Within LDA on r2SCAN+rVV10 geometries, a free-standing rutile (P42/mnm) TiO$_{2}$(100) slab with 5 cation layers (nothing adsorbed on either face) (remark: not checked against measurements; these methods wrongly put other TiO2 phases below rutile) is found to have a total energy minus that of the bulk rutile (P42/mnm) phase of 372.6 meV per cation.